First-principles data

## amorphous SiO2 with 4.1 OH per nm², reaction O-H* + Hf(NEtMe)4 → O-Hf(NEtMe)3* + HNEtMe (Hf(NEtMe)4 = tetrakis(ethylmethylamido)hafnium) at a full inhibitor layer of bis(dimethylamino)dimethylsilane (bound by SiMe2(NMe2)2 + H* → SiC4H12N* + C2H7N; 2.1 per nm²), 1.45 nm² cell, gas at 10 Pa
transition-state theory on ωB97M-V//r2SCAN+rVV10 results
remark: not checked against measurements; from a constrained structure, not a true saddle; one patch of a glass that a learned potential made; the slab has a lower form; with estimated vibrations
Arrhenius activation energy of the reaction from the adsorbed state (250 °C): 0.68 eV
log10 of the rate constant of the reaction from the adsorbed state in s⁻¹ (250 °C): 2.1
log10 of the reverse rate constant in s⁻¹ (250 °C): 0.1
log10 of the reaction probability per collision (250 °C): -10.8